First-principles data

L10 NiCu (space group P4/mmm), (110) surface, film 14.2 angstroms in thickness by DFT-r2SCAN (remark: doubtful: it includes the strain energy of another functional's geometry) => surface energy 2.1 J/m2